monoclinic InGaZnO4 in P2/m, missing Zn atom paired with a Ga-on-Zn antisite, Ga and Zn ordered in rows, charge 0, spin 1/2, about Cs symmetry, nucleus: Zn with 4 O at 1.96 to 2.02 Å, 4.38 Å from the atom with the most spin; HSE06 (remark: this charge is never the stable one; the isotropic part lacks core polarization); a_iso(⁶⁷Zn) -2.10 MHz; Zn-67 anisotropic HFCC A_dip (A∥ = A_iso + 2A_dip) 0.32 MHz
ZnO, missing Zn atom, charge -1, spin 1/2, about Cs symmetry, nucleus: Zn with 4 O at 1.89 to 2.02 Å, 5.18 Å from the atom with the most spin, mean of 2 alike; PBEsol on HSE06 geometries (remark: the isotropic part lacks core polarization); a_iso(⁶⁷Zn) -3.04 MHz; Zn-67 anisotropic HFCC A_dip (A∥ = A_iso + 2A_dip) 0.93 MHz